Calculated properties

Formula; Space group; System; Functional; Remark; Result
otherwise Cl-covered Ge(001) with a (2×1) reconstruction; -; reaction BCl3(g) → BCl2* + Cl* (dissociative adsorption) at the two atoms of one dimer (bare Ge and bare Ge), 2.56 nm² surface cell; HSE06-D3(BJ)//r2SCAN+rVV10; not checked against measurements; "adsorption energy before reaction (negative if bound) -0.64 eV; reaction energy (from the separated reactants to the product) -1.28 eV"
CHCHCHCCHCH* + O* → CHCHCCHCCH* + OH* on Rh(100); -; -; rev-vdW-DF2; this method missed its lab check; activation barrier from the separately adsorbed reactants 1.59 eV
wurtzite AlN; P63mc; Be on Al's site next to Ti on Al's site, charge +1, spin 1/2, about Cs symmetry, nucleus: Ti with 4 N at 1.91 Å, part of the defect, 5.0 Å from the atom with the most spin; r2SCAN on HSE06 geometries; -; net spin on the atom (in its Voronoi cell) 0.005 electrons
amorphous InGaZnO_x (In/Ga/Zn molar ratio 10/1/1); -; O atom (bonded to 2 In and 1 Ga at 1.84 to 2.14 Å), quenched sample no. 5, free of defects; HSE06 on r2SCAN geometries; "such values missed their lab check; a learned potential made the glass"; quadrupole coupling C_Q of ¹⁷O 4.93 MHz
CH2 adsorbed on Mo(321) precovered with 7.2 CH3 per nm²; -; 1.11 nm² cell; rev-vdW-DF2; the search may have missed a lower arrangement of the layer; "shortest bond from adsorbate C to surface Mo 2.20 Å; shortest bond from adsorbate H to surface Mo 1.98 Å; longest C-H bond length within the adsorbate 1.17 Å"
hydroxylated α-cristobalite SiO2(101) (single silanols, 4.9 OH/nm²); -; "band of the bend of OH bonded to Si (mixed with the Si-O stretch of OH bonded to Si; motion of the slab's own bonds; 5 modes per cell) at the reacting site after the step O-HfCl3* + Me2NNH2 → O-HfCl2(NHNMe2)* + HCl (earlier: HfCl4 binds at O-H and loses Cl as HCl), cell area 1.6 nm²"; rev-vdW-DF2; "not checked against measurements; the product may have lower forms"; infrared intensity (per cell, field normal to the surface) 320 km/mol
Si(111), with one OH on each top Si atom; -; band of the O-H stretch of OH bonded to Si (8 modes per cell) at the reacting site before the step O-H* + HfCl4 → O-HfCl3* + HCl, 1.2 nm² cell; GGA-PBEsol; an idealized termination; mean length of the stretching bonds 0.975 Å
argutite (GeO2); -; chromium replacing germanium, charge -1, spin 3/2, about D2h symmetry, nucleus: Ge with 6 O at 1.86 to 1.94 Å, 3.41 Å from the atom with the most spin, mean of 4 alike; DD-PBE0 on HSE06 geometries; -; "quadrupole coupling eQVzz/h of ⁷³Ge 12.1 MHz; net spin on the atom (in its Voronoi cell) 0.002 electrons"
W(CO)6-adsorbed hydroxylated m-HfO2 (001) surface, 7.6 bridging OH groups/nm²; -; coverage 0.95 × 10¹⁴ cm⁻², molecular state; r2SCAN+rVV10; -; "net Bader charge on the adsorbate -0.03 e; vacuum level shift on adsorption -0.15 eV"
I-doped wurtzite CdSe (P6₃mc) with 6.25% of the Se sites replaced by I (1.1×10²¹ cm⁻³); -; periodic impurity array (q = 0), undoped r2SCAN+rVV10 latt. params., w/o SOC; r²SCAN; not checked against measurements; Fermi level above the conduction band edge 1.471 eV
bimolecular gas-phase exchange GeCl4 + BBr3 → GeBrCl3 + BBr2Cl; -; -; transition-state theory with Eckart tunneling on CCSD(T)//ωB97X-D3(BJ); "not checked against measurements; its basis overbinds saddles with such heavy atoms, so the barrier is probably too low"; "log10 of the rate constant in cm³ molecule⁻¹ s⁻¹ (100 °C, high-pressure limit) -30.5; log10 of the rate constant in cm³ molecule⁻¹ s⁻¹ (200 °C, high-pressure limit) -27.2; log10 of the rate constant in cm³ molecule⁻¹ s⁻¹ (300 °C, high-pressure limit) -25.0; log10 of the rate constant in cm³ molecule⁻¹ s⁻¹ (400 °C, high-pressure limit) -23.5"
substitutional C at the N site in an amorphous HfO2 stack between TiN(001) electrodes; -; at interface 1, in the electrode monolayer next to the oxide, with 5 Ti–defect bonds, 8.6×10¹³ cm⁻²; HSE; one site in one model; Bader charge of the C atom -1.84 e
amorphous InGaZnO_x (In/Ga/Zn molar ratio 1/3/2); -; "O atom (bonded to 1 In and 2 Zn; 2.23 Å from the defect) at interstitial H (charge -1; as a hydroxyl; nearest metals Ga at 2.4 Å, Ga at 2.7 Å, Ga at 2.7 Å, Zn at 2.7 Å and Zn at 2.7 Å)"; r²SCAN; "such values missed their lab check; a learned potential made the glass; metals trap two of the electrons, and in HSE06 such forms are almost never as stable as charge +1; includes a lasting rearrangement of the glass"; "quadrupole coupling C_Q of ¹⁷O -2.31 MHz; field-gradient asymmetry η 0.32"
SiH3CH3 adsorbed on Co/Si-terminated CoSi(100) precovered with 13.7 Si per nm²; -; 1.17 nm² cell; RPBE//rev-vdW-DF2; "the same calculation in rev-vdW-DF2 missed its lab check on clean surfaces; it may split as it lands; it binds differently on the clean surface"; change in adsorption energy from the clean surface (positive if weaker) 0.71 eV
galena (PbS); Fm-3m; palladium replacing lead; G0W0 from r2SCAN + r2SCAN+rVV10 relaxation energies; "spin-orbit coupling matters here, and is left out; less sure for a partly filled d or f shell; not converged with the cell's size; not checked against measurements"; transition level above valence band (0/-2) 0.39 eV
the reaction Al(CH3CH(CH2)CH3)3Cl* + RuCl3* → Al(CH3CH(CH2)CH3)2Cl* + Ru(CH3CH(CH2)CH3)Cl3* on Al/Ru-terminated RuAl(110); -; -; r2SCAN+rVV10//rev-vdW-DF2; "the same calculation in rev-vdW-DF2 missed its lab check; the slab's lower magnetic state isn't used"; activation barrier from the separately adsorbed reactants 0.55 eV
adsorbate-free Cu(100) surface; -; ordered monolayer of the carboxylic acid C7H5F9O2 (R-COOH → RCOO* + ½ H2, R = 1H,1H,2H,2H-perfluorohexyl), coverage 2.63 molecules nm⁻², 1 per surface cell; optB88-vdW on rev-vdW-DF2 geometries; "this kind of calculation missed its lab check; such changes were mostly too negative; noisy by about 0.05 eV"; change in work function on coating 0.10 eV
bare aluminum (111) substrate; -; band of the antisymmetric C-H stretch of CH3 bonded to Si (4 modes per cell) at the reacting site after the step SiMe3* → SiMe2* + Me* (earlier: SiMe3(NMe2) dissociates at its bond to NMe2), cell area 1.1 nm²; rev-vdW-DF2; "not checked against measurements; the product may have lower forms"; infrared intensity (per cell, field normal to the surface) 6.7 km/mol
3C-SiC; -; manganese replacing silicon, total magnetic moment 3 μB for q = 0 and 4 μB for q = -1; DD-r2SCAN; "from an extrapolated curve; such barriers missed their lab check, and real ones can be far lower"; "classical capture barrier from the configuration-coordinate curves (electron capture at charge 0) 0.16 eV; classical capture barrier from the configuration-coordinate curves (hole capture at charge -1) 1.83 eV"
In-Ga-O in the amorphous phase (In:Ga at. ratio 2:1); -; "O atom (bonded to 2 In and 2 Ga; 3.00 Å from the defect) at interstitial H (charge -1; as H on metal; nearest metals In at 1.8 Å, Ga at 2.5 Å, Ga at 2.8 Å, Ga at 2.9 Å and Ga at 3.0 Å)"; r²SCAN; "not checked against measurements; a learned potential made the glass; usually not the lowest form at this charge; includes a lasting rearrangement of the glass; without the cell's charged background, about 0.2 eV higher per unit of positive charge; with the core hole its sign may differ"; "initial-state O 1s binding-energy shift (relative to its element's mean in the defect-free film) 0.91 eV; initial-state O 1s binding-energy shift (relative to the same atom without the defect) 0.04 eV"
reaction Ru(cymene)(chd)* → Ru(chd)* + cymene* on Ru(0001) precovered with 5.7 NH per nm²; -; 1.59 nm² cell, chd: 1,3-cyclohexadiene, cymene: p-cymene; harmonic transition-state theory on optB88-vdW//rev-vdW-DF2; "the same calculation in rev-vdW-DF2 missed its lab check on clean surfaces' barriers; the path may rise further; any barrier to entering the layer is left out; only an estimate, as no saddle converged; may be too fast, as any rise to the separated fragments isn't counted"; log10 of the reaction probability per collision from the gas (300 °C, if the layer doesn't block it) -3.2
amorphous InGaZnO_x (In/Ga/Zn molar ratio 5/1/3); -; "O atom (bonded to 3 In and 1 Zn; to 4 In without the defect; 2.65 Å from the defect) at an O vacancy holding one H (charge -1; as H on metal; the missing O was bonded to 2 In and 2 Zn; nearest metals Zn at 1.7 Å, Zn at 2.0 Å, In at 2.3 Å, In at 2.4 Å and Ga at 3.5 Å)"; HSE06 on r2SCAN geometries; "such values missed their lab check; a learned potential made the glass; it may ionize in a larger cell; metals trap two of the electrons, and in HSE06 such forms are almost never as stable as charge +1"; quadrupole coupling C_Q of ¹⁷O -3.38 MHz
m-ZrO2; -; rhodium replacing zirconium, charge +2, spin 3/2, about C1 symmetry, nucleus: Zr with 7 O at 2.03 to 2.29 Å, 3.8 Å from the atom with the most spin; HSE; "hardly checked against measurements for such a metal; a lower, rearranged state exists; the isotropic part is numerically unsure by about 3 MHz; the isotropic part lacks core polarization"; "principal ⁹¹Zr hyperfine value (smallest in size) 2.69 MHz; principal ⁹¹Zr hyperfine value (middle in size) 3.23 MHz; principal ⁹¹Zr hyperfine value (largest in size) 3.96 MHz"
Ca,Nb-codoped polar orthorhombic HfO2 (Pca2₁) with 6.25% Ca and 12.5% Nb on the cation sites; -; fully relaxed, one Hf26Nb4Ca2O64 SQS, uniform switching through the tetragonal P4_2/nmc structure; r²SCAN; "not checked against measurements; the tetragonal structure is distorted"; "switching barrier 56.8 meV per formula unit; energy of the reversed state relative to the start, with the dopants left in place -17.2 meV per formula unit; spontaneous polarization (half the charge switched along c) 50.4 μC/cm²"
zinc-blende SiC (3C, F-43m) containing 7.6×10²⁰ Ti atoms/cm³ in place of 1.56% of the Si atoms; -; periodically doped with neutral impurities, r2SCAN cell parameters from before doping, excluding SOC; LAK on r2SCAN geometries; not checked against measurements; "band velocity relative to the undoped band's (corrected for the array's band folding, conduction band, at the level that one electron per dopant would reach) 0.93; spectral weight kept by the unfolded band (conduction band, at the level that one electron per dopant would reach) 92 %; share of the band on Ti (conduction band, at the level that one electron per dopant would reach) 9.5 %; share of the band on the replaced atom before doping (conduction band, at the level that one electron per dopant would reach) 1.2 %"
diamond(100)-(2×1), with one H on each dimer atom, after replacing 11.9 H per nm² by F; -; 1.01 nm² cell; rev-vdW-DF2//r2SCAN+rVV10; r2SCAN+rVV10 missed its lab check on level shifts; shift of the vacuum level from the unmodified surface (against the potential deep in the slab) 3.20 eV
monoclinic Ga2O3; -; sulfur–sulfur complex (S_O–S_O), charge +1, spin 1/2, on the O site with 3 Ga at a mean 1.91 Å and the O site with 3 Ga at a mean 1.91 Å, about Ci symmetry, nucleus: Ga with 5 O at 1.91 to 2.12 Å and 1 S at 2.31 Å, 2.31 Å from the atom with the most spin, mean of 2 alike; DD-PBE0 on HSE06 geometries; "this charge is never the stable one; the isotropic part lacks core polarization"; "isotropic ⁶⁹Ga hyperfine coupling a -32.9 MHz; axial ⁶⁹Ga hyperfine coupling b (A∥ = a + 2b) 0.95 MHz"
gaseous SnF2Cl2; -; name: dichlorodifluorotin; binary-encounter-Bethe (BEB) theory on G0W0 levels//ωB97X-D3(BJ); not checked against measurements; "total electron-impact ionization cross section at 200 eV 9.21 Å²; total electron-impact ionization cross section at 500 eV 5.58 Å²; total electron-impact ionization cross section at 1000 eV 3.43 Å²"
aqueous conversion of [Ce(H3SiO4)2(OH)(H2O)4] (distorted capped trigonal prismatic, doublet, ligand bound by 2 O, protonated at O ×6) to [Ce(H2SiO4)(H3SiO4)(H2O)5] (dodecahedral, doublet, ligand bound by 3 O, protonated at O ×5); -; "balanced by liquid water; ligand, in any protonation state: silicate"; ωB97M-V/SMD//B3LYP-D4 with no outer waters; not checked against measurements; standard Gibbs energy change at 25 °C 14.4 kJ/mol
the reaction C2H5* → C2H4* + H* on Si/Ti-terminated C54-TiSi2(131) (axes a < b < c); -; -; optB88-vdW//rev-vdW-DF2; not checked against measurements; reaction energy (each species adsorbed separately) 0.18 eV
nitrogen-on-oxygen substitutional defect in amorphous indium-gallium-zinc oxide (In:Ga:Zn molar ratio of 3:1:1); -; charge +1, as N bonded to an O, with O bonded to Zn at 2.00 Å, In at 2.21 Å, In at 2.64 Å, and N bonded to Zn at 1.93 Å, In at 2.12 Å, In at 2.16 Å; r²SCAN; a learned potential made the glass; "O-N bond length 1.517 Å; highest harmonic wavenumber of the defect's atoms, with the host held 781 cm-1; Bader charge of that O -0.88 e; Bader charge of that N -0.88 e"
TiB2 (titanium boride); P6/mmm; dissolved Mn, rich limits from the elemental reference phases or the onset of spontaneous vacancy formation, neglecting secondary compound phases; PBEsol on r2SCAN geometries; "the same calculation in r2SCAN missed its lab check; may not be converged with the cell's size; this route is in doubt"; "equilibrium activation energy of diffusion by Ti vacancies, from its most stable site (Ti-rich) 10.94 eV; equilibrium activation energy of diffusion by Ti vacancies, from its most stable site (B-rich) 7.55 eV"